DFT results

Task: estimate the DFT (r2SCAN) result for LaNi8BeSi4 (lanthanum nickel beryllium silicide) [I4/mcm].
Answer: E_form -0.62 eV per atom